DFT results

Cr on Ta's site next to a vacancy of Ta in θ-TaN (P-6m2) (in the lowest form on its migration path) was studied in r²SCAN (remark: a doubtful electronic state; not checked against measurements), where its algebraically smallest eigenvalue of Pij, the elastic dipole tensor (positive if the crystal expands) equals -31.2 eV, its intermediate eigenvalue of the elastic dipole tensor (positive for lattice expansion) equals -6.3 eV and its largest principal value of the elastic dipole tensor (positive for lattice expansion) equals -4.2 eV.